r²SCAN with HSE06's shift gives silicon oxynitride glass (SiO1.042N0.639) (remark: a learned potential made the glass) a computed E_Tauc of 5.50 eV and a refractive index n at λ = 633 nm of 1.731.
r²SCAN with HSE06's shift gives amorphous Si53B47 oxynitride with 10% N (remark: a learned potential made the glass) a computed E_Tauc of 6.33 eV and a refractive index n at λ = 633 nm of 1.515.
r²SCAN with HSE06's shift gives silica glass (remark: a learned potential made the glass) a computed E_Tauc of 8.11 eV and a refractive index n at λ = 633 nm of 1.456.
r²SCAN with HSE06's shift predicts that Ge0.62Ta0.38O2.19 glass (remark: a learned potential made the glass) has a computed E_Tauc of 4.95 eV and a refractive index n at λ = 633 nm of 1.856.
r²SCAN with HSE06's shift gives amorphous Si59Al35Y6 oxynitride with 30% N (remark: a learned potential made the glass) a computed E_Tauc of 5.09 eV and a refractive index n at λ = 633 nm of 1.743.
r²SCAN with HSE06's shift predicts that amorphous Ti65Bi20Pb15 oxide (remark: a learned potential made the glass) has a computed E_Tauc of 3.66 eV and a refractive index n at λ = 633 nm of 2.387.